We ran r2SCAN on La8Ge5As (space group I-4) and found that its mean Bader charge (La) is 1.39 e, its mean Bader charge (Ge) is -1.87 e and its mean Bader charge (As) is -1.77 e. When monoclinic Ba4LaPd3O12 (space group C2/m, No. 12) is calculated with r2SCAN, the mean Bader charge (Ba) is 1.62 e, the mean Bader charge (La) is 2.08 e, the mean Bader charge (Pd) is 1.48 e and the mean Bader charge (O) is -1.08 e. We ran r2SCAN on orthorhombic Na2SO4 (space group Pnma, No. 62) and found that its mean Bader charge (Na) is 0.90 e, its mean Bader charge (S) is 4.07 e and its mean Bader charge (O) is -1.47 e. When monoclinic C4H16ClI5N8S4 (space group P21/c, No. 14) is calculated with r2SCAN+rVV10, the mean Bader charge (C) is 1.24 e, the mean Bader charge (H) is 0.49 e, the mean Bader charge (N) is -1.32 e, the mean Bader charge (S) is 0.18 e, the mean Bader charge (I) is -0.44 e and the mean Bader charge (Cl) is -0.73 e.